Computed values

Li3Mn2FeO6 in C2/m by r2SCAN+U+rVV10 -> ρ 4.34 g/cc, energy relative to competing phases 41 meV per atom
Li2CaH4 in Cmcm by r²SCAN -> ρ 1.34 g/cc, energy relative to competing phases 63 meV per atom, cohesive energy 2.58 eV atom⁻¹
AgPS3 in C2/m by PBE -> ρ 3.07 g/cc, energy relative to competing phases 15 meV per atom, cohesive energy 3.21 eV atom⁻¹
Mn3Rh4Bi in Im-3m by r2SCAN+rVV10 -> ρ 10.80 g/cc, energy relative to competing phases 29 meV per atom, cohesive energy 4.87 eV atom⁻¹, electronic density of states at the Fermi level N(EF) 0.19 per eV per atom
CaLa2SnO6 in P2_1/c by PBE -> ρ 6.02 g/cc, energy relative to competing phases 10 meV per atom, cohesive energy 6.06 eV atom⁻¹
Y5C8Cl2 in C2/m by PBE -> ρ 3.92 g/cc, cohesive energy 6.41 eV atom⁻¹, electronic density of states at the Fermi level N(EF) 0.24 per eV per atom
KAs2BrCl6 in Cmcm by r2SCAN+rVV10 -> ρ 2.50 g/cc, energy relative to competing phases 53 meV per atom, cohesive energy 2.72 eV atom⁻¹
cubic Laves phase SrRh2 by PBE -> ρ 8.37 g/cc, energy relative to competing phases -153 meV per atom, cohesive energy 4.59 eV atom⁻¹, electronic density of states at the Fermi level N(EF) 1.44 per eV per atom; vs lab value: density = 8.605 g/cm³ (Cu2Mg type (C15))
Sr2AgNbO6 in P21/c by r²SCAN -> ρ 5.85 g/cc, cohesive energy 5.36 eV atom⁻¹, electronic density of states at the Fermi level N(EF) 0.269 per eV per atom
CoAlCrO4 in Imma by r2SCAN+U -> ρ 4.81 g/cc, energy relative to competing phases 0 meV per atom
Ba5Au4P5 in R-3m, ISPIN = 1 by PBE -> ρ 7.04 g/cc, cohesive energy 3.69 eV atom⁻¹, electronic density of states at the Fermi level N(EF) 0.51 per eV per atom
NiMnS2 in P6_3mc by r²SCAN -> ρ 4.78 g/cc, energy relative to competing phases 27 meV per atom, cohesive energy 4.22 eV atom⁻¹
LuScPt2In in P4/mbm, ISPIN = 1 by r²SCAN -> ρ 12.09 g/cc, cohesive energy 5.58 eV atom⁻¹, electronic density of states at the Fermi level N(EF) 0.552 per eV per atom
Eu4Sb2O in I4/mmm by r²SCAN -> ρ 7.21 g/cc, energy relative to competing phases -52 meV per atom, cohesive energy 4.19 eV atom⁻¹, electronic density of states at the Fermi level N(EF) 0.07 per eV per atom
Na2CdGeSe4 in Pc by r2SCAN+rVV10 -> ρ 4.01 g/cc, energy relative to competing phases 34 meV per atom, cohesive energy 3.12 eV atom⁻¹
Ti3ZnC in Pm-3m by r²SCAN -> ρ 5.14 g/cc, cohesive energy 5.19 eV atom⁻¹, electronic density of states at the Fermi level N(EF) 0.59 per eV per atom